DFT results

We ran PBEsol on Si: silicon with 1 P and 2 Sb added, and 4 Si removed, in charge state +2, structure c15797 and found that its energy relative to the starting structure is -0.33 eV.